Simulation summary

Crystal & Case & Functional & Remark & Result \\
\hline
initially bare TiN(100) with 1.4 N per nm² removed and 3 F put in place of each & reaction N(surface) + 3 HF(g) → 3 F(surface) + NH3(g), in-plane supercell area: 0.71 nm2 & rev-vdW-DF2//r2SCAN+rVV10 & not checked against measurements & mean energy change of the reaction on going from zero to this coverage -3.06 eV \\
OH-terminated β-Ga2O3(010) (5.8 terminal and 5.8 bridging groups per nm²) after exchange of 2.9 OH groups per nm² for fluorine & reaction OH(surface) + HF(g) → F(surface) + H2O(g), in-plane supercell area: 1.37 nm2 & rev-vdW-DF2//r2SCAN+rVV10 & not checked against measurements & mean energy change of the reaction on going from zero to this coverage -0.37 eV; mean energy of reaction for raising the coverage from 0.7 per nm² to this value -0.36 eV \\
InP(110) + 12.2 F/nm² (adsorbed on the bare surface) & reaction HF(g) → F(surface) + 1/2 H2(g), in-plane supercell area: 1.47 nm2 & r2SCAN+rVV10 & this method missed its lab check on metals; a rebuilt layer, which a real surface needn't reach & mean energy change of the reaction on going from zero to this coverage -0.73 eV \\
NH2/NH-bearing a-Si3N4 in a rearranged geometry after 1.7 NH2 → Cl substitutions per nm² & reaction NH2(surface) + HCl(g) → Cl(surface) + NH3(g), in-plane supercell area: 1.16 nm2 & HSE06//r2SCAN+rVV10 & not checked against measurements; its edge-sharing tetrahedra may be unusually reactive; one patch of a glass that a learned potential made & mean energy change of the reaction on going from zero to this coverage -0.48 eV; mean energy of reaction for raising the coverage from 0.9 per nm² to this value -0.39 eV \\
Cu(111) surface carrying 4.6 adsorbed nitrogen atoms per nm², with no termination before adsorption & reaction N(g) → N(surface), in-plane supercell area: 0.66 nm2 & r2SCAN+rVV10 & this method missed its lab check; a rebuilt layer, which a real surface needn't reach & mean energy change of the reaction on going from zero to this coverage -3.88 eV \\
restructured a-Al2O3 with F after substituting 2 F for each of 0.9 O atoms per nm² & reaction O(surface) + 2 HF(g) → 2 F(surface) + H2O(g), in-plane supercell area: 1.11 nm2 & RPBE//r2SCAN+rVV10 & not checked against measurements; one patch of a glass that a learned potential made & mean energy change of the reaction on going from zero to this coverage -1.23 eV \\
initially bare AlN(10-10), after adsorbing 19.4 F per nm² & reaction 1/2 F2(g) → F(surface), 0.93 nm² cell & HSE06//r2SCAN+rVV10 & not checked against measurements; a rebuilt layer, which a real surface needn't reach & mean energy change of the reaction on going from zero to this coverage -3.75 eV; mean energy of reaction for raising the coverage from 13.0 per nm² to this value -3.37 eV \\
HF-covered hydroxylated monoclinic HfO2(-111) (terminal OH 2.3 nm⁻², bridging OH 2.3 nm⁻², HF 4.6 nm⁻²) & reaction HF(g) → HF(surface, split or whole), in-plane supercell area: 1.31 nm2 & rev-vdW-DF2//r2SCAN+rVV10 & not checked against measurements; a rebuilt layer, which a real surface needn't reach & mean energy change of the reaction on going from zero to this coverage -1.62 eV; mean energy of reaction for raising the coverage from 3.1 per nm² to this value -1.59 eV \\
H-terminated Si(111) surface, one H atop each top Si atom, after Cl substitution of 7.8 H nm⁻² & reaction H(surface) + HCl(g) → Cl(surface) + H2(g), in-plane supercell area: 1.15 nm2 & RPBE//r2SCAN+rVV10 & r2SCAN+rVV10 missed its lab check on metals & mean energy change of the reaction on going from zero to this coverage -0.52 eV; mean energy of reaction for raising the coverage from 5.2 per nm² to this value -0.41 eV \\
Si0.5Ge0.5(100)-(2×1), with one Cl on each dimer atom, after adsorbing 0.8 O per nm² & reaction H2O(g) → O(surface) + H2(g), 1.23 nm² cell & r2SCAN+rVV10 & this method missed its lab check on metals; a rebuilt layer, which a real surface needn't reach; one random arrangement of the alloy & mean energy change of the reaction on going from zero to this coverage -1.23 eV \\
Ru(0001) surface carrying 4.0 adsorbed oxygen atoms per nm², with no termination before adsorption & reaction 1/2 O2(g) → O(surface), in-plane supercell area: 0.76 nm2 & rev-vdW-DF2//r2SCAN+rVV10 & r2SCAN+rVV10 missed its lab check & mean energy change of the reaction on going from zero to this coverage -3.14 eV; mean energy of reaction for raising the coverage from 1.3 per nm² to this value -3.15 eV \\
originally pristine wurtzite-type ZnO(10-10) surface carrying 6.0 H adatoms per nm² & reaction 1/2 H2(g) → H(surface), in-plane supercell area: 1.34 nm2 & RPBE//r2SCAN+rVV10 & not checked against measurements & mean energy change of the reaction on going from zero to this coverage -0.17 eV; mean energy of reaction for raising the coverage from 4.5 per nm² to this value -0.19 eV \\
hydroxylated m-ZrO2(-111) (4.5 bridging OH/nm²) after adsorption of 6.0 HF/nm² & reaction HF(g) → HF(surface, split or whole), in-plane supercell area: 1.33 nm2 & r2SCAN+rVV10 & not checked against measurements; a rebuilt layer, which a real surface needn't reach & mean energy change of the reaction on going from zero to this coverage -1.62 eV; mean energy of reaction for raising the coverage from 4.5 per nm² to this value -1.14 eV \\
rearranged form of amorphous InGaZnO4 with OH, after replacing 1.7 OH per nm² by Br & reaction OH(surface) + 1/2 Br2(g) → Br(surface) + 1/2 O2(g) + 1/2 H2(g), 1.16 nm² cell & HSE06//r2SCAN+rVV10 & not checked against measurements; one patch of a glass that a learned potential made & mean energy change of the reaction on going from zero to this coverage 1.14 eV \\
4H-SiC(0001), with one H on each top Si atom, after adsorbing 12.2 H per nm² & reaction H(g) → H(surface), in-plane supercell area: 0.98 nm2 & r2SCAN+rVV10 & this method missed its lab check on metals; a rebuilt layer, which a real surface needn't reach; on the hexagonally stacked one of this polytype's two terraces & mean energy change of the reaction on going from zero to this coverage -2.13 eV \\
Al(110) surface carrying 1.1 adsorbed chlorine atoms per nm², with no termination before adsorption & reaction 1/2 Cl2(g) → Cl(surface), in-plane supercell area: 0.90 nm2 & r2SCAN+rVV10 & this method missed its lab check & mean energy change of the reaction on going from zero to this coverage -2.57 eV \\
RuAl(110) + 16.0 F/nm² (adsorbed on the bare surface) & reaction F(g) → F(surface), in-plane supercell area: 1.00 nm2 & RPBE//r2SCAN+rVV10 & r2SCAN+rVV10 missed its lab check; a rebuilt layer, which a real surface needn't reach; r2SCAN+rVV10's magnetism here may be an artefact & mean energy change of the reaction on going from zero to this coverage -4.71 eV \\
Ni(111) surface carrying 4.8 adsorbed chlorine atoms per nm², with no termination before adsorption & reaction HCl(g) → Cl(surface) + 1/2 H2(g), in-plane supercell area: 0.62 nm2 & rev-vdW-DF2//r2SCAN+rVV10 & r2SCAN+rVV10 missed its lab check; its electronic state is in doubt & mean energy change of the reaction on going from zero to this coverage -1.33 eV \\
anatase TiO2(101) after O-to-F exchange of 7.8 O atoms/nm² (2 F per O removed), starting from the clean surface & reaction O(surface) + 2 HF(g) → 2 F(surface) + H2O(g), in-plane supercell area: 1.16 nm2 & HSE06//r2SCAN+rVV10 & not checked against measurements; a rebuilt layer, which a real surface needn't reach & mean energy change of the reaction on going from zero to this coverage -1.09 eV; mean energy of reaction for raising the coverage from 5.2 per nm² to this value -0.68 eV \\